D019 WCo₃, -1% [0001] uniaxial strain by BEEF-vdW → net magnetic moment 0.2 μB per atom
Sn₂WMoS₈ [P3m1, No. 156] by PBEsol → calculated band gap 0.0 eV
ScTeH [P6̄m2, No. 187] by HSE06 → lowest optical phonon at the zone centre (negative if imaginary) 211.9 cm⁻¹
BaSrZn₂SiGa [P3m1, No. 156] by PBEsol (remark: without LO-TO splitting) → highest zone-center phonon frequency 266 cm⁻¹
ZrTi₂Se₃H₃I₃ [Cm, No. 8] by MS-B86bl (remark: doubtful) → mean electron effective mass 0.99 electron masses
Be2HF3 [C2] by SevenNet-l3i5 (machine-learned potential) → transverse speed of sound in a polycrystal 3.221 km/s, elastic Debye temperature 456.8 K
Mg₂BN₂Br [C2/c, No. 15], at 2 gigapascals by HSE06 → calculated band gap 4.7 eV
cubic boron nitride, (111) in-plane biaxial strain of -1% by r2SCAN → energy relative to the unstrained cell 4.363 meV/atom, mean in-plane stress, positive in tension -11.35 GPa
AlVO4 [Fd-3m] by r2SCAN+D3(BJ)-ATM (remark: without LO-TO splitting) → highest zone-center phonon frequency 997 cm⁻¹
tantalum monohydride (TaH) [Cccm, No. 66] by r2SCAN → calculated band gap 0.0 eV
Sr₃In [P4/mmm, No. 123] by vdW-DF2 → density of states within about 0.2 eV of the Fermi level 1.077 states/eV per atom, mean Fermi velocity 3.250 10⁵ m/s, Drude plasma energy (mean over directions) 3.107 eV, Drude plasma energy (in the basal plane) 3.284 eV, Drude plasma energy (along c) 2.720 eV, resistivity times mean free path, ρλ (mean over directions) 22.94 10⁻¹⁶ Ω m²
Pb₂CaSbBr₂Cl [P4/mmm, No. 123] by r2SCAN (remark: without LO-TO splitting) → highest zone-center phonon frequency 192 cm⁻¹
Li₂Hg₂PSb [R3m, No. 160], -1.5% [11̄00] uniaxial strain by PET-MAD-S 1.6 (machine-learned potential) → lowest optical phonon at the zone centre (negative if imaginary) 22.96 cm⁻¹
LaFI₂ [P6₃/mmc, No. 194] by rVV10 → formation energy -2.8 eV per atom
barium hexafluoronickelate(IV) (BaNiF₆) [R3̄, No. 148] by PBEsol+U → mean electron effective mass 2.89 electron masses
FeIr₇ [Fm3̄m, No. 225], at 20 gigapascals by r2SCAN (remark: not the ground state; without LO-TO splitting) → highest zone-center phonon frequency 242 cm⁻¹